r2SCAN on HSE06 geometries predicts that the gallium–gold complex (Ga_Si–Au_Si) in Si (charge 0, spin 1, about C3v symmetry) (remark: the ground state is unsure) has a sum of Au atomic spin populations of 0.31 electrons, a sum of Ga atomic spin populations of 0.02 electrons and a sum of Si atomic spin populations of 1.66 electrons.